Simulation summary

Task: estimate the PBE0-D3(BJ) on r2SCAN+rVV10 geometries result for the reaction Si-O + NH3 → Si-NH2 + H-O of one molecule with one Si-O bond in a-ZrSiO4 (attack at Si with 4 O nearest neighbors, breaking a typical 1.64 Å bond to O, which has 1 Si and 2 Zr neighbors and bond angles of 113° and 132° with that bond) (remark: a learned potential made the glass).
Answer: theoretical electronic gap of the cell at k = 0 before the gas molecule enters 6.17 eV, theoretical supercell band gap at Γ with the unreacted molecule nearby 6.18 eV, theoretical E_g(Γ) at the transition state 5.33 eV and theoretical E_g (supercell, Γ, product state) 6.00 eV

Task: estimate the r2SCAN+rVV10 result for the reaction Si-CH3 + HBr → Si-Br + CH4 of one molecule with one Si-CH3 bond in Si30C10O55H30 supercell representing OSG (SiCOH) with 1 terminal methyl per 3 Si (for one representative 1.83 Å Si–C bond, attacked Si coordinated by 3 O and 1 C, leaving C by 3 H and 1 Si, at 110°, 111° and 111° to the breaking bond) (remark: the glass is a bond-switching model).
Answer: theoretical electronic gap of the cell at k = 0 before the gas molecule enters 6.20 eV, theoretical supercell band gap at Γ with the unreacted molecule nearby 5.64 eV, theoretical E_g(Γ) at the transition state 4.26 eV and theoretical E_g (supercell, Γ, product state) 6.06 eV

Q: What does PBE0-D3(BJ) on r2SCAN+rVV10 geometries give for the reaction Ge-S + HCl → Ge-Cl + H-S of one molecule with one Ge-S bond in amorphous GeS2 (at one 2.34 Å bond picked for a low transition state, with the attacked Ge bonded to 2 S, and the leaving S to 2 Ge at an angle of 83° to the bond) (remark: a learned potential made the glass)?
A: The theoretical electronic gap of the cell at k = 0 before the gas molecule enters is 3.29 eV, the theoretical supercell band gap at Γ with the unreacted molecule nearby is 3.23 eV, the theoretical E_g(Γ) at the transition state is 3.21 eV and the theoretical E_g (supercell, Γ, product state) is 3.40 eV.

Task: estimate the PBE0-D3(BJ) on r2SCAN+rVV10 geometries result for the reaction Zn-O + CH3OH → Zn-OCH3 + H-O of one molecule with one Zn-O bond in amorphous Zn2SiO4 (at one 1.97 Å bond picked as typical, with the attacked Zn bonded to 4 O, and the leaving O to 1 Si and 2 Zn at angles of 117° and 130° to the bond) (remark: a learned potential made the glass).
Answer: theoretical electronic gap of the cell at k = 0 before the gas molecule enters 4.85 eV, theoretical supercell band gap at Γ with the unreacted molecule nearby 4.78 eV and theoretical E_g (supercell, Γ, product state) 4.65 eV

Q: What does PBE0-D3(BJ) on r2SCAN+rVV10 geometries give for the reaction Ta-O + H2S → Ta-SH + H-O of one molecule with one Ta-O bond in amorphous Ta2O5 (at one 1.84 Å bond picked for a low transition state, with the attacked Ta bonded to 6 O, and the leaving O to 2 Ta at an angle of 141° to the bond) (remark: a learned potential made the glass; the attacked bond doesn't fully break)?
A: The theoretical E_g (supercell, Γ, product state) is 4.28 eV.

Q: What does PBE0-D3(BJ) on r2SCAN+rVV10 geometries give for the reaction Si-N + H2S → Si-SH + H-N of one molecule with one Si-N bond in H-containing amorphous SiOCN (11 at.% H, simulated as Si40O40N18C10H14) (at one 1.74 Å bond picked for a low transition state, with the attacked Si bonded to 1 O, 1 N and 2 C, and the leaving N to 1 H and 2 Si at angles of 113° and 121° to the bond) (remark: the glass is a bond-switching model)?
A: The theoretical electronic gap of the cell at k = 0 before the gas molecule enters is 6.67 eV and the theoretical supercell band gap at Γ with the unreacted molecule nearby is 6.51 eV.

Q: What does PBE0-D3(BJ) on r2SCAN+rVV10 geometries give for the reaction Si-O + HCl → Si-Cl + H-O of one molecule with one Si-O bond in a-Hf2Si2O5N2 (attack on Si bonded to 3 O and 1 N, cleaving one 1.61 Å bond to O that bridges 2 Si at 176°, site chosen for low TS energy) (remark: a learned potential made the glass; the attacked bond doesn't fully break; a higher saddle may lie on the way)?
A: The theoretical E_g(Γ) at the transition state is 4.98 eV.

Q: What does PBE0-D3(BJ) on r2SCAN+rVV10 geometries give for the reaction Ge-O + CH3OH → Ge-OCH3 + H-O of one molecule with one Ge-O bond in a-GeO2 (one bond chosen for product stability, 1.77 Å long, coordination 4 O at the attacked Ge and 2 Ge at the leaving O, angle at that O 111°) (remark: a learned potential made the glass; the attacked bond doesn't fully break)?
A: The theoretical E_g(Γ) at the transition state is 5.79 eV and the theoretical E_g (supercell, Γ, product state) is 5.17 eV.

Q: What does PBE0-D3(BJ) on r2SCAN+rVV10 geometries give for the reaction Zr-O + CH3OH → Zr-OCH3 + H-O of one molecule with one Zr-O bond in amorphous ZrO2 (at one 2.05 Å bond picked as typical, with the attacked Zr bonded to 6 O, and the leaving O to 3 Zr at angles of 99° and 125° to the bond) (remark: a learned potential made the glass)?
A: The theoretical electronic gap of the cell at k = 0 before the gas molecule enters is 5.81 eV.

Q: What does PBE0-D3(BJ) on r2SCAN+rVV10 geometries give for the reaction Al-O + HF → Al-F + H-O of one molecule with one Al-O bond in a-LaAlO3 (for one 1.78 Å Al–O bond chosen for a low-energy transition state, attacked Al bonded to 4 O, leaving O bonded to 3 Al and 1 La at 91°, 92° and 175° to that bond) (remark: a learned potential made the glass; the molecule falls apart with no barrier; the attacked bond doesn't fully break)?
A: The theoretical E_g (supercell, Γ, product state) is 6.08 eV.

Task: estimate the PBE0-D3(BJ) on r2SCAN+rVV10 geometries result for the reaction In-O + HCl → In-Cl + H-O of one molecule with one In-O bond in amorphous In2O3 (at one 2.21 Å bond picked for a low transition state, with the attacked In bonded to 5 O, and the leaving O to 4 In at angles of 91°, 97° and 155° to the bond) (remark: a learned potential made the glass; the molecule falls apart with no barrier).
Answer: theoretical E_g (supercell, Γ, product state) 2.96 eV

Task: estimate the PBE0-D3(BJ) on r2SCAN+rVV10 geometries result for the reaction W-O + HCl → W-Cl + H-O of one molecule with one W-O bond in a-WO3 (for one 1.69 Å W–O bond taken as typical, the attacked W having 5 O neighbours and the leaving O having 1 W neighbours) (remark: a learned potential made the glass; its cells are open ones, with large voids; the attacked bond doesn't fully break).
Answer: theoretical E_g(Γ) at the transition state 3.94 eV and theoretical E_g (supercell, Γ, product state) 3.95 eV